First-principles data

[transition-state theory on rev-vdW-DF2//r2SCAN+rVV10] amorphous SiO2 with 4.1 OH per 100 Å² of surface, reaction O-H* + Hf(NEtMe)4 → O-Hf(NEtMe)3* + HNEtMe (Hf(NEtMe)4 = tetrakis(ethylmethylamido)hafnium) at a full inhibitor layer of trimethoxy(propyl)silane (bound by Si(nPr)(OMe)3 + H* → SiC5H13O2* + CH4O; 2.8 per nm²), less one molecule per cell,, 10 Pa gas pressure, 1.45 nm² cell (remark: not checked against measurements; crowded by its periodic images; from a constrained structure, not a true saddle; one patch of a glass that a learned potential made; the slab has a lower form; with estimated vibrations): log10(net TOF / s⁻¹) at 150 °C, without competing reactions = 0.1, log10(net TOF / s⁻¹) at 250 °C, without competing reactions = -1.5, log10(net TOF / s⁻¹) at 350 °C, without competing reactions = -2.5
[transition-state theory on HSE06-D3(BJ)//r2SCAN+rVV10] amorphous HfO2 with 6.7 OH per nm², reaction O-H* + Hf(OtBu)4 → O-Hf(OtBu)3* + tBuOH (Hf(OtBu)4 = tetrakis(tert-butoxo)hafnium) at a full inhibitor layer of butanethiol (bound by BuSH + OH* → C4H9S* + H2O; 3.3 per nm²), 1.19 nm² cell, gas at 10 Pa (remark: not checked against measurements; a surface atom is drawn up, over an unknown barrier; an unconfirmed saddle; crowded by its periodic images; one patch of a glass that a learned potential made; with estimated vibrations): log10(net TOF / s⁻¹) at 150 °C, without competing reactions = -13.7, log10(net TOF / s⁻¹) at 250 °C, without competing reactions = -12.5, log10(net TOF / s⁻¹) at 350 °C, without competing reactions = -11.7
[transition-state theory on rev-vdW-DF2//r2SCAN+rVV10] bare W(110) surface, reaction Hf(NMe2)4 → C8H23HfN4* + H* (by C-H scission; Hf(NMe2)4 = tetrakis(dimethylamido)hafnium) at a full inhibitor layer of isopropanol (bound by iPrOH → C3H7O* + ½ H2; 4.0 per nm²), less one molecule per cell,, 10 Pa gas pressure, 1.48 nm² cell (remark: not checked against measurements; assumes that the H is carried off; from a constrained structure, not a true saddle; with estimated vibrations): log10(net TOF / s⁻¹) at 150 °C, without competing reactions = -10.6, log10(net TOF / s⁻¹) at 250 °C, without competing reactions = -9.9, log10(net TOF / s⁻¹) at 350 °C, without competing reactions = -9.3
[transition-state theory on optB88-vdW//r2SCAN+rVV10] hydroxylated monoclinic ZrO2(-111), with 4.5 bridging OH per nm², reaction O-H* + MoO2Cl2 → O-MoO2Cl* + HCl at a full inhibitor layer of acetic acid (bound by AcOH + OH* → C2H3O2* + H2O; 4.5 per nm²), less one molecule per cell,, 1.33 nm² cell, gas at 10 Pa (remark: not checked against measurements; with estimated vibrations): log10(net TOF / s⁻¹) at 250 °C, without competing reactions = 1.3, log10(net TOF / s⁻¹) at 400 °C, without competing reactions = 3.3, log10(net TOF / s⁻¹) at 550 °C, without competing reactions = 2.7
[transition-state theory on rev-vdW-DF2//r2SCAN+rVV10] bare Ru(0001) surface, reaction MoCl5 → MoCl4* + Cl* at a full inhibitor layer of butanal (bound by butanal → C4H7O* + ½ H2; 3.8 per nm²), 10 Pa gas pressure, 1.57 nm² cell (remark: not checked against measurements; a higher saddle may lie on the way; from a constrained structure, not a true saddle; the adsorbed precursor is ionized, so this holds only at about one per cell; the inhibitors move aside, over an unknown barrier; the product can fall back, so it assumes a further step that takes 1 s; the top may be a constrained point on the way into the layer; with estimated vibrations): log10(net TOF / s⁻¹) at 250 °C, without competing reactions = 3.2, log10(net TOF / s⁻¹) at 400 °C, without competing reactions = -0.6, log10(net TOF / s⁻¹) at 550 °C, without competing reactions = -3.1
[transition-state theory on ωB97M-V//r2SCAN+rVV10] β-Si3N4(0001) with 6.0 Si-H and 6.0 NH per nm², reaction Si-H* + HfCl4 → Si-Cl* + HfHCl3, 1.50 nm² cell, gas at 10 Pa (remark: r2SCAN+rVV10 missed its lab check on sticking probabilities): log10(net TOF / s⁻¹) at 150 °C, without competing reactions = -12.6, log10(net TOF / s⁻¹) at 250 °C, without competing reactions = -10.4, log10(net TOF / s⁻¹) at 350 °C, without competing reactions = -8.9, log10(net TOF / s⁻¹) at 450 °C, without competing reactions = -7.8
[transition-state theory on HSE06-D3(BJ)//r2SCAN+rVV10] amorphous Al2O3 with 7.2 OH per nm², reaction O-H* + MoCp2H2 → O-MoH2(C5H5)* + CpH (MoCp2H2 = bis(cyclopentadienyl)dihydridomolybdenum) at a full inhibitor layer of bis(dimethylamino)dimethylsilane (bound by SiMe2(NMe2)2 + H* → SiC4H12N* + C2H7N; 1.8 per nm²), 1.11 nm² cell, gas at 10 Pa (remark: not checked against measurements; one patch of a glass that a learned potential made; the slab has a lower form; with estimated vibrations): log10(net TOF / s⁻¹) at 150 °C, without competing reactions = -24.7, log10(net TOF / s⁻¹) at 250 °C, without competing reactions = -20.2, log10(net TOF / s⁻¹) at 350 °C, without competing reactions = -17.1
[transition-state theory on optB88-vdW//r2SCAN+rVV10] amorphous WO3 with 4.1 OH per nm² (a model of tungsten's native oxide), reaction O-H* + MoO2Cl2 → O-MoO2Cl* + HCl at a full inhibitor layer of ethanol (bound by EtOH + OH* → C2H5O* + H2O; 3.4 per nm²), 1.46 nm² cell, gas at 10 Pa (remark: not checked against measurements; one patch of a glass that a learned potential made; with estimated vibrations): log10(net TOF / s⁻¹) at 250 °C, without competing reactions = -2.2, log10(net TOF / s⁻¹) at 400 °C, without competing reactions = -1.7, log10(net TOF / s⁻¹) at 550 °C, without competing reactions = -1.4
[transition-state theory on optB88-vdW//r2SCAN+rVV10] bare Mo(110), reaction Mo(PhEt)2 → C16H19Mo* + H* (by C-H scission; Mo(PhEt)2 = bis(ethylbenzene)molybdenum) at a full inhibitor layer of acetic acid (bound by AcOH → C2H3O* + O* + ½ H2; 3.9 per nm²), less one molecule per cell,, 1.54 nm² cell, gas at 10 Pa (remark: not checked against measurements; an unconfirmed saddle; assumes that the H is carried off; the adsorbed precursor is ionized, so this holds only at about one per cell; the inhibitors move aside, over an unknown barrier; with estimated vibrations): log10(net TOF / s⁻¹) at 150 °C, without competing reactions = 4.2, log10(net TOF / s⁻¹) at 250 °C, without competing reactions = 4.1, log10(net TOF / s⁻¹) at 350 °C, without competing reactions = 4.1